Simulation summary

r2SCAN molecular dynamics predicts that the recoil ejection of AlF from the surface of clean Al(100) surface after addition of 9.4 F/nm² (AlF launched as a whole with 10.63 eV along the outward normal, its Al having 4 bonds to surface F and lying 2.09 Å below the outermost atom, 1.27 nm² surface cell, T = 0 K, single trajectory) (remark: may be off, as the trajectory didn't conserve energy well) has an angle of departure from the surface normal as the recoiling AlF₂ comes clear of 49 deg, a lateral center-of-mass kinetic energy of AlF₂ upon detachment from the surface of 0.50 eV, an internal kinetic energy E_kin,int of AlF₂ on clearing the surface of 0.30 eV, a total kinetic energy of the slab atoms at the moment the AlF₂ comes clear of 1.51 eV and a largest substrate-atom displacement u_max at the instant the emitted AlF₂ gets clear of 1.85 Å.
r2SCAN molecular dynamics predicts that the recoil ejection of SiCl3 from the surface of bare p(2×2) buckled-dimer (100) surface of silicon modified by adding 13.5 chlorine atoms per square nanometer (T = 0 K, supercell area 1.18 nm², one trajectory following a 3.445 eV outward normal recoil of the whole SiCl₃ species, with its Si atom 1.88 Å deeper than the topmost atom and 1 Si–Si bond to the surface) (remark: may be off, as the trajectory didn't conserve energy well) has an angle of departure from the surface normal as the recoiling Si₂Cl₅ comes clear of 14 deg, a lateral center-of-mass kinetic energy of Si₂Cl₅ upon detachment from the surface of 0.01 eV, an internal kinetic energy E_kin,int of Si₂Cl₅ on clearing the surface of 0.23 eV, a total kinetic energy of the slab atoms at the moment the Si₂Cl₅ comes clear of 0.26 eV and a largest substrate-atom displacement u_max at the instant the emitted Si₂Cl₅ gets clear of 1.47 Å.